{"formula": "Ag2HgSnTeS3", "sg": "Cm, no. 8", "case": "(1 1 -1)-oriented surface", "xc": "r²SCAN", "remark": "perhaps lowered by a distortion", "surface energy [J/m2]": 0.30}
{"formula": "kesterite Ag2ZnGeS4", "sg": "I-4", "case": "(110) surface", "xc": "r²SCAN", "surface energy [J/m2]": 0.56}
{"formula": "KZn2(BO3)Br2", "sg": "R32, no. 155", "case": "(10-14)-oriented surface", "xc": "r²SCAN", "surface energy [J/m2]": 0.37}
{"formula": "Ge5Te6", "sg": "C2/c", "case": "(010) surface", "xc": "r²SCAN", "surface energy [J/m2]": 0.09}
{"formula": "RaAl(BO3)F2", "sg": "P-62c, no. 190", "case": "(10-10)-oriented surface", "xc": "r²SCAN", "surface energy [J/m2]": 0.83}
{"formula": "Sr3Ga3TaSi2O14", "sg": "P321", "case": "(02-21) surface", "xc": "r²SCAN", "surface energy [J/m2]": 1.23}
{"formula": "Ni7Al", "sg": "Fm-3m, no. 225", "case": "(1 0 0)-oriented surface", "xc": "r²SCAN", "surface energy [J/m2]": 2.48}
{"formula": "NaZn2GaSe4", "sg": "I-42m, no. 121", "case": "(1 1 0)-oriented surface", "xc": "r²SCAN", "surface energy [J/m2]": 0.36}
{"formula": "KGaTe2", "sg": "I-42d, no. 122", "case": "(1 0 1)-oriented surface", "xc": "r2SCAN+rVV10", "surface energy [J/m2]": 0.34}
{"formula": "Sc5Re2C7", "sg": "Cmmm", "case": "(010) surface", "xc": "r²SCAN", "surface energy [J/m2]": 2.17}
{"formula": "Sb8S3", "sg": "R-3m, no. 166", "case": "(01-15)-oriented surface", "xc": "r2SCAN+D4", "surface energy [J/m2]": 0.46}
{"formula": "alpha2-Ti3Ga", "case": "(30-31)-oriented surface", "xc": "GGA-PBEsol", "surface energy [J/m2]": 2.14}